[r2SCAN+U] Rb16Fe15PdF48 (Fmmm): volume = 14.7 A^3/atom
[optB86b-vdW] InSiS3 (P-31m): volume = 21.9 A^3/atom
[r2SCAN] Mg18Zn8WO27 (R-3m): volume = 9.6 A^3/atom
[r2SCAN] Na3GdI2Br4 (C2): volume = 34.6 A^3/atom